DFT results

N-type carriers in ClH2NdO2 (space group P2_1/m, monoclinic) was studied in r2SCAN + spin-orbit coupling, where its maximum S²σ/τ at 300 K equals 4.1 ×10¹⁰ W/(m K² s), its maximum S²σ/τ at 600 K equals 12 ×10¹⁰ W/(m K² s) and its maximum S²σ/τ at 900 K equals 23 ×10¹⁰ W/(m K² s).